Calculated properties

The reaction AsH3(g) → AsH2* + H* (dissociative adsorption; AsH2 goes to the B atom and H to the Ge atom) at the two atoms of one dimer (bare Ge and bare B) on clean Ge(001)-2×1 (2.56 nm² cell) was studied in transition-state theory on RPBE//r2SCAN+rVV10 (remark: r2SCAN+rVV10 missed its lab check on barriers), where its log10 r (r in s⁻¹ per free site), from the gas phase at 1 Torr and 300 °C equals -0.7, its log10 r (r in s⁻¹ per free site), from the gas phase at 1 Torr and 400 °C equals -0.2, its log10 r (r in s⁻¹ per free site), from the gas phase at 1 Torr and 500 °C equals 0.1, its log10 k$_{ads}$→TS (k in s⁻¹) at 300 °C equals 8.6 and its log10 k$_{ads}$→TS (k in s⁻¹) at 400 °C equals 9.2.
Within DD-PBE0 on r2SCAN geometries, interstitially incorporated Ni in amorphous Y$_2$O$_3$ (charge state +3, E$_F$ at midgap, averaged over the lowest-energy site of each cell) (remark: not checked against measurements; a learned potential made the glass; the glass settled further in some cells) is found to have an insertion energy relative to an isolated Ni atom of -1.25 eV.
Within HSE06 on r2SCAN+rVV10 geometries, a PtSe$_2$ monolayer on a polar CuBiP$_2$S$_6$ monolayer (PtSe$_2$(√3×√3)/polar layer(1×1), interlayer twist 30°, polar layer strained to commensurability, its Cu-free face at the interface, its dipole away from the interface) (remark: not checked against measurements) is found to have an E$_v$(PtSe$_2$) − E$_v$(polar layer) of 0.833 eV, a valence band edge E$_v$ of PtSe$_2$ referenced to the vacuum level beneath the polar layer of -5.769 eV, a CBO (PtSe$_2$ CBM minus polar-layer CBM) of -0.099 eV and an energy of the PtSe$_2$ conduction band bottom minus the vacuum energy under the polar layer of -3.857 eV.
Ni$_2$Si (No. 62) (structure type Co$_2$Si, b < a < c, shear plane (101), shear direction [010], all other σ$_{ij}$ = 0) was studied in RPBE (remark: the same calculation in r2SCAN missed its lab check), where its ideal shear strength (first maximum of the true stress) equals 8.24 GPa.
the attack of acetic acid on the Si-N bond of the silicon nitride model cluster Si(NHSiH$_3$)$_2$F-NHSiH$_3$ in aqueous solution, cleaving that bond (3 added explicit waters, c(etchant) = 1 mol/L, associative path instead of the lowest path located) was studied in LC-ωPBE-D3(BJ)/SMD//B3LYP-D4 (remark: this method missed its lab check; ωB97M-V's Si-N barriers are far below those from measured etch rates), where its Gibbs energy of activation at 25 °C taken as the largest increase from the reactants or any preceding minimum equals 57.2 kJ mol⁻¹.
The band of the O-H stretch of OH bonded to two Al (the lower in wavenumber of 2 such; one mode per cell) at the reacting site before the step O-H* + Si(nPr)Cl3 → O-Si(nPr)Cl2* + HCl on hydroxylated α-Al$_2$O$_3$(0001) surface with 15.3 bridging OH groups per nm² (1.4 nm² per periodic cell) was studied in r2SCAN+rVV10, where its average interatomic distance in the bonds that stretch equals 0.961 Å and its longitudinal Cartesian force constant between the bonded atoms equals 49.2 eV/Å².
Within HSE06 + transition-state theory with a kT/h prefactor, an O vacancy near the interface of HfO2/SiO2 on Si0.75Ge0.25(001) strained to Si (2.6 Å into the amorphous SiO2 from interface 1, the upper (001) face of Si0.75Ge0.25 against SiO2, total charge 0, reaction: among the atoms of Si-Si + HF, a step that breaks F-H and forms Hf-O, O-Hf, Si-H and Si-F) (remark: one path at one site in one model; a more direct path may be much lower; the reactants have a lower arrangement; not checked against measurements) is found to have a common logarithm of the forward rate coefficient in s⁻¹, with zero-point correction, at 125 °C of 5.0 and a common logarithm of the forward rate coefficient in s⁻¹, with zero-point correction, at 400 °C of 8.4.
Within RPBE//r2SCAN+rVV10, the etch step Br2(g) → 2 Br (each on 1 Ga) (Br2 breaking its Br-Br bond) on bare (110) surface of GaSb (A$_{cell}$ = 1.58 nm²) (remark: not checked against measurements) is found to have a relative energy of the product (separated reactants = 0) of -1.97 eV.
a t-Hf$_{0.5}$Zr$_{0.5}$O$_2$ (100) slab in vacuum (P42/nmc, 8 cation layers) (3.6 x 3.6 x 5.2 Å reference cell for hkl, interleaved Hf and Zr planes, top and bottom surfaces each with 1 HCl adsorbed per 37 Å² cell) was studied in r2SCAN on r2SCAN+rVV10 geometries (remark: not checked against measurements; sensitive to the arrangement of H), where its magnitude of the vacuum-level step across the film equals 0.00 eV.
the reaction H2* → 2 H* on Si-terminated PtSi(011) (axes b < a < c) precovered with 12.7 Pt per nm² (slab cell with a surface area of 1.58 nm²) was studied in RPBE//rev-vdW-DF2 (remark: the layer has a lower arrangement that the search missed; the surface itself rearranges; counts from the reactant's rearranged layer; the layer is metastable), where its E$_{TS}$ relative to the gas-phase reactant equals 0.12 eV.
B at an interstitial site (B$_{\mathrm{i}}$) in Nb (No. 229) (ground-state site, B–Nb coordination number 6, boron uptake from B$_2$H$_6$ with H$_2$ evolution) was studied in r2SCAN+rVV10 on rescaled r2SCAN geometries (remark: the same calculation in r2SCAN missed its lab check on heats of solution), where its E$_{sol}$ (no ZPE) equals 0.00 eV and its E$_{sol}$ incl. r2SCAN ZPE equals -0.33 eV.
the reaction of gaseous Mo(CH2CHCH2)Cp(CO)2 with SiCl$_4$ to give MoCpCl(CO)2 and SiCl$_3$CH$_2$CHCH$_2$ was studied in transition-state theory with Eckart tunneling on ωB97M-V//ωB97X-D3(BJ) (remark: not checked against measurements; part of the path wasn't followed, so the barrier may be higher), where its log10 of the reaction efficiency k/k$_{coll}$ at 100 °C in the high-pressure limit equals -28.6, its log10 of the reaction efficiency k/k$_{coll}$ at 200 °C in the high-pressure limit equals -23.9, its log10 of the reaction efficiency k/k$_{coll}$ at 300 °C in the high-pressure limit equals -20.8 and its log10 of the reaction efficiency k/k$_{coll}$ at 400 °C in the high-pressure limit equals -18.6.